At the TASK level, interstitial O near the interface of Si4O5N2 on Si(001) (0.1 Å into the amorphous Si4O5N2 from interface 1, bonded to 2 Si at charge 0, bonded to 2 Si at charge -2) (remark: one site in one model; shallow levels aren't counted) shows a stable charge across the gap of Si of 0.00 e.